Computed values

compound & functional & remark & Q ∥ [001] (incl. any defect formation) [eV] & Q ∥ [1$\bar{3}$0] (incl. any defect formation) [eV] & activation energy in the easiest direction minus the bulk value [eV] & Q$_{gb}$ − Q$_v$ + E$_{seg}$ (minimum over directions, E$_{seg}$ < 0 for segregation) [eV] \\
\hline
Ag diffusion along the Σ5 (310)[001] symmetric tilt grain boundary in bcc Mo & RPBE & the same calculation in r2SCAN missed its lab check & 2.32 & 2.62 & -1.21 & -1.90 \\